Simulation summary

1. reaction NH$_2$OH + SiH$_2$(OH)(PH$_2$) → SiH$_2$(OH)(ONH$_2$) + PH$_3$ in aqueous solution, purely implicit solvation in pure water, undissociated molecules at 1 M: ωB97M-V/SMD//B3LYP-D4 (remark: checked against only a few measurements) Gibbs energy of reaction at 25 °C -77.1 kJ/mol, electronic energy of reaction -73.9 kJ/mol
2. aqueous reaction H3PO4 + C6H10O3Si2 (SMILES O[Si](O)(O[SiH3])c1ccccc1) → C6H9O6PSi (SMILES O=P(O)(O)O[Si](O)(O)c1ccccc1) + SiH3(OH), purely implicit solvation in pure water, undissociated molecules at 1 M: PBE0-D3(BJ)/SMD//B3LYP-D4 (remark: checked against only a few measurements) Gibbs energy of reaction at 25 °C 7.7 kJ/mol
3. aqueous HCl + Si(OH)$_3$(OIn(OH)$_2$(H$_2$O)) reaction that gives Si(OH)$_4$ + InCl(OH)$_2$(H$_2$O), purely implicit solvation in pure water, undissociated molecules at 1 M: DLPNO-CCSD(T)/CBS//B3LYP-D4 plus ωB97M-V/SMD solvation (remark: checked against only a few measurements) Gibbs energy of reaction at 25 °C -75.3 kJ/mol
4. Si(NH$_2$)$_3$(OSiF$_3$) + H$_3$PO$_4$ reaction leading to Si(OH)(NH$_2$)$_3$ + SiF$_3$(OP(O)(OH)$_2$) in an aqueous medium, purely implicit solvation in pure water, undissociated molecules at 1 M: ωB97M-V/C-PCM//B3LYP-D4 (remark: checked against only a few measurements) Gibbs energy of reaction at 25 °C 35.4 kJ/mol
5. reaction NH$_2$OH + Si(GeH$_3$)$_4$ → Si(GeH$_3$)$_3$(ONH$_2$) + GeH$_4$ in aqueous solution, purely implicit solvation in pure water, undissociated molecules at 1 M: LC-ωPBE-D3(BJ)/SMD//B3LYP-D4 (remark: checked against only a few measurements) Gibbs energy of reaction at 25 °C -21.5 kJ/mol
6. reaction SiF$_3$(CH$_2$SiH$_3$) + H$_2$O$_2$ → SiF$_3$(OCH$_2$SiH$_3$) + H$_2$O in aqueous solution, purely implicit solvation in pure water, undissociated molecules at 1 M: PBE0-D3(BJ)/SMD//B3LYP-D4 (remark: checked against only a few measurements) Gibbs energy of reaction at 25 °C -282.9 kJ/mol
7. reaction H$_2$O + Ti(OH)(OSiH$_3$)$_3$ → SiH$_3$(OH) + Ti(OH)$_2$(OSiH$_3$)$_2$ in aqueous solution, purely implicit solvation in pure water, undissociated molecules at 1 M: DLPNO-CCSD(T)/CBS//B3LYP-D4 plus ωB97M-V/SMD solvation (remark: checked against only a few measurements) Gibbs energy of reaction at 25 °C 17.6 kJ/mol
8. the aqueous reaction H3PO4 + Sn(OH)(OSnOH) → P(O)(OH)2(OSnOH) + Sn(OH)2, undissociated molecules at 1 mol/L in pure water, no explicit solvent: ωB97M-V/C-PCM//B3LYP-D4 (remark: checked against only a few measurements) Gibbs energy of reaction at 25 °C -29.2 kJ/mol
9. the aqueous reaction H2O2 + H12OSi6 (SMILES O[SiH]1[SiH2][SiH2][SiH2][SiH2][SiH2]1) → H2O + H12O2Si6 (SMILES O[SiH]1O[SiH2][SiH2][SiH2][SiH2][SiH2]1), undissociated molecules at 1 mol/L in pure water, no explicit solvent: ωB97M-V/SMD//B3LYP-D4 (remark: checked against only a few measurements) Gibbs energy of reaction at 25 °C -514.1 kJ/mol, electronic energy of reaction -531.9 kJ/mol
10. the aqueous reaction H2O + H16GeOSi9 (SMILES [OH][Ge]12[SiH2][SiH]3[SiH2][SiH]([SiH2][SiH]([SiH2]3)[SiH2]1)[SiH2]2) → H18GeO2Si9 (SMILES [OH][Ge]1([OH])[SiH2][SiH]2[SiH2][SiH]([SiH3])[SiH2][SiH]([SiH2]2)[SiH2]1), undissociated molecules at 1 mol/L in pure water, no explicit solvent: ωB97M-V/SMD//B3LYP-D4 (remark: checked against only a few measurements) Gibbs energy of reaction at 25 °C 11.7 kJ/mol, electronic energy of reaction -4.2 kJ/mol
11. reaction HF + AlCl2(AsH2)(H2O) → AsH3 + AlFCl2(H2O) in aqueous solution, in pure water, 1 M undissociated molecules, continuum solvation only: ωB97M-V/C-PCM//B3LYP-D4 (remark: checked against only a few measurements) Gibbs energy of reaction at 25 °C -131.0 kJ/mol
12. reaction H$_2$O + Sn(OH)$_3$(OSnF$_3$) → SnF$_3$(OH) + Sn(OH)$_4$ in aqueous solution, purely implicit solvation in pure water, undissociated molecules at 1 M: LC-ωPBE-D3(BJ)/SMD//B3LYP-D4 (remark: checked against only a few measurements) Gibbs energy of reaction at 25 °C -7.4 kJ/mol
13. reaction SiF$_3$(CH$_2$CH$_3$) + H$_2$O → CH$_3$(CH$_3$) + SiF$_3$(OH) in aqueous solution, purely implicit solvation in pure water, undissociated molecules at 1 M: ωB97M-V/SMD//B3LYP-D4 (remark: checked against only a few measurements) Gibbs energy of reaction at 25 °C -89.5 kJ/mol, electronic energy of reaction -77.5 kJ/mol
14. aqueous reaction C6H16Si4 (SMILES C1[SiH]2C[SiH]3C[SiH]1C[SiH](C2)C3) + HF → C6H17FSi4 (SMILES C[SiH]1C[SiH]2C[SiH](F)C[SiH](C1)C2), purely implicit solvation in pure water, undissociated molecules at 1 M: r2SCAN-D4/SMD//B3LYP-D4 (remark: checked against only a few measurements; the continuum hydrates HF too weakly) Gibbs energy of reaction at 25 °C -102.6 kJ/mol
15. the aqueous reaction CH3C(O)OOH + Ge(GeH3)(OGeH3)3 → CH3COOH + Ge(OGeH3)4, undissociated molecules at 1 mol/L in pure water, no explicit solvent: r2SCAN-D4/SMD//B3LYP-D4 (remark: checked against only a few measurements) Gibbs energy of reaction at 25 °C -356.5 kJ/mol
16. the aqueous reaction NH2OH + Si(OH)(GeH3)3 → Si(OH)(GeH3)2(ONH2) + GeH4, undissociated molecules at 1 mol/L in pure water, no explicit solvent: ωB97M-V/SMD//B3LYP-D4 (remark: checked against only a few measurements) Gibbs energy of reaction at 25 °C -77.9 kJ/mol, electronic energy of reaction -72.9 kJ/mol
17. reaction H$_2$O$_2$ + In(OH)$_2$(OInCl$_2$(H$_2$O))(H$_2$O) → InCl$_2$(OOH)(H$_2$O) + In(OH)$_3$(H$_2$O) in water, purely implicit solvation in pure water, undissociated molecules at 1 M: ωB97M-V/C-PCM//B3LYP-D4 (remark: checked against only a few measurements) Gibbs energy of reaction at 25 °C 55.5 kJ/mol
18. H$_3$PO$_4$ + Ge(OH)(SiH$_3$)$_3$ reaction leading to H$_2$O + P(O)(OH)$_2$(OGe(SiH$_3$)$_3$) in an aqueous medium, purely implicit solvation in pure water, undissociated molecules at 1 M: PBE0-D3(BJ)/SMD//B3LYP-D4 (remark: checked against only a few measurements) Gibbs energy of reaction at 25 °C -15.4 kJ/mol
19. reaction CH$_3$C(O)OOH + Si(NH$_2$)$_3$(SiH$_3$) → CH$_3$COOH + Si(NH$_2$)$_3$(OSiH$_3$) in aqueous solution, purely implicit solvation in pure water, undissociated molecules at 1 M: ωB97M-V/SMD//B3LYP-D4 (remark: checked against only a few measurements) Gibbs energy of reaction at 25 °C -550.7 kJ/mol, electronic energy of reaction -564.7 kJ/mol
20. aqueous reaction S(O)2(OH)(OOH) + H15FOSi10 (SMILES O[Si]1(F)[SiH]2[SiH2][SiH]3[SiH2][SiH]([SiH2]2)[SiH2][SiH]1[SiH2]3) → H2SO4 + H15FO2Si10 (SMILES O[Si]1(F)O[SiH]2[SiH2][SiH]3[SiH2][SiH]([SiH2]2)[SiH2][SiH]1[SiH2]3), purely implicit solvation in pure water, undissociated molecules at 1 M: DLPNO-CCSD(T)/CBS//B3LYP-D4 plus ωB97M-V/SMD solvation (remark: checked against only a few measurements) Gibbs energy of reaction at 25 °C -543.9 kJ/mol
21. the aqueous reaction HF + H16Ge10O (SMILES [OH][Ge]12[GeH2][GeH]3[GeH2][GeH]([GeH2][GeH]([GeH2]3)[GeH2]1)[GeH2]2) → H17FGe10O (SMILES [OH][Ge]1([F])[GeH2][GeH]2[GeH2][GeH]([GeH3])[GeH2][GeH]([GeH2]2)[GeH2]1), undissociated molecules at 1 mol/L in pure water, no explicit solvent: PBE0-D3(BJ)/SMD//B3LYP-D4 (remark: checked against only a few measurements; the continuum hydrates HF too weakly) Gibbs energy of reaction at 25 °C 2.1 kJ/mol
22. aqueous HF + SiF$_3$(OHf(OH)$_3$) reaction that gives SiF$_4$ + Hf(OH)$_4$, purely implicit solvation in pure water, undissociated molecules at 1 M: DLPNO-CCSD(T)/CBS//B3LYP-D4 plus ωB97M-V/SMD solvation (remark: checked against only a few measurements; the continuum hydrates HF too weakly) Gibbs energy of reaction at 25 °C 15.3 kJ/mol
23. reaction CH$_3$C(O)OOH + SiF$_3$(AsH$_2$) → CH$_3$COOH + SiF$_3$(OAsH$_2$) in aqueous solution, purely implicit solvation in pure water, undissociated molecules at 1 M: r2SCAN-D4/SMD//B3LYP-D4 (remark: checked against only a few measurements) Gibbs energy of reaction at 25 °C -373.7 kJ/mol
24. aqueous-phase reaction H$_2$O$_2$ + Si(OH)$_3$(SiH(SiH$_3$)$_2$) -> H$_2$O + Si(OH)$_3$(OSiH(SiH$_3$)$_2$), purely implicit solvation in pure water, undissociated molecules at 1 M: r2SCAN-D4/SMD//B3LYP-D4 (remark: checked against only a few measurements) Gibbs energy of reaction at 25 °C -509.5 kJ/mol
25. aqueous reaction [BF3(OSiH3)]⁻ + H2O → [BF3(OH)]⁻ + SiH3(OH), purely implicit solvation in pure water, undissociated molecules at 1 M: PBE0-D3(BJ)/SMD//B3LYP-D4 (remark: checked against only a few measurements) Gibbs energy of reaction at 25 °C 1.7 kJ/mol
26. reaction H$_3$PO$_4$ + HfF$_3$(NH$_2$) → NH$_3$ + P(O)(OH)$_2$(OHfF$_3$) in aqueous solution, purely implicit solvation in pure water, undissociated molecules at 1 M: ωB97M-V/C-PCM//B3LYP-D4 (remark: checked against only a few measurements) Gibbs energy of reaction at 25 °C -65.0 kJ/mol
27. reaction HCl + Ti(OH)$_3$(NHTiF$_3$) → TiF$_3$Cl + Ti(OH)$_3$(NH$_2$) in aqueous solution, purely implicit solvation in pure water, undissociated molecules at 1 M: PBE0-D3(BJ)/SMD//B3LYP-D4 (remark: checked against only a few measurements) Gibbs energy of reaction at 25 °C -83.8 kJ/mol
28. the aqueous reaction Si(OH)3(OC(O)(CH3)) + H2O → CH3COOH + Si(OH)4, undissociated molecules at 1 mol/L in pure water, no explicit solvent: LC-ωPBE-D3(BJ)/SMD//B3LYP-D4 (remark: checked against only a few measurements) Gibbs energy of reaction at 25 °C -24.1 kJ/mol
29. reaction H$_3$PO$_4$ + Si(OH)$_3$(OIn(OH)$_2$(H$_2$O)) → P(O)(OH)$_2$(OIn(OH)$_2$(H$_2$O)) + Si(OH)$_4$ in water, purely implicit solvation in pure water, undissociated molecules at 1 M: DLPNO-CCSD(T)/CBS//B3LYP-D4 plus ωB97M-V/SMD solvation (remark: checked against only a few measurements) Gibbs energy of reaction at 25 °C -29.9 kJ/mol
30. reaction HCl + AlCl2(NH2)(H2O) → NH3 + AlCl3(H2O) in aqueous solution, in pure water, 1 M undissociated molecules, continuum solvation only: LC-ωPBE-D3(BJ)/SMD//B3LYP-D4 (remark: checked against only a few measurements) Gibbs energy of reaction at 25 °C 10.8 kJ/mol
31. reaction H$_3$PO$_4$ + Zr(OH)$_3$(OZrF$_2$(OH)) → ZrF$_2$(OH)(OP(O)(OH)$_2$) + Zr(OH)$_4$ in water, purely implicit solvation in pure water, undissociated molecules at 1 M: LC-ωPBE-D3(BJ)/SMD//B3LYP-D4 (remark: checked against only a few measurements) Gibbs energy of reaction at 25 °C -16.2 kJ/mol
32. reaction H$_2$O$_2$ + GeF$_2$(OH)(GeH$_3$) → H$_2$O + GeF$_2$(OH)(OGeH$_3$) in aqueous solution, purely implicit solvation in pure water, undissociated molecules at 1 M: r2SCAN-D4/SMD//B3LYP-D4 (remark: checked against only a few measurements) Gibbs energy of reaction at 25 °C -335.6 kJ/mol